Calculated properties

According to transition-state theory on r2SCAN+rVV10, the reaction Si-H + H2S → Si-SH + H2 of one molecule with one Si-H bond in a-Si:H with C_H = 10 at.% (simulation cell: H<sub>12</sub>Si<sub>108</sub>) (one 1.5 Å Si–H bond chosen for a low-energy product, attacked Si bonded to 1 H and 3 Si, leaving H bonded to 1 Si) (remark: not checked against measurements; a learned potential made the glass; other bonds change too; includes the molecule's move from another atom, where it may react more easily; no tunnelling or back reaction) has a log10 of the prefactor in s⁻¹ (including the zero-point term, 25 °C) of 14.4, a log10 of the rate constant in s⁻¹ (once the molecule is beside the bond, 400 °C) of 0.1, a log10 of the prefactor in s⁻¹ (including the zero-point term, 400 °C) of 13.6, a log10 of the rate constant in s⁻¹ (once the molecule is beside the bond, 900 °C) of 5.6 and a log10 of the prefactor in s⁻¹ (including the zero-point term, 900 °C) of 13.4.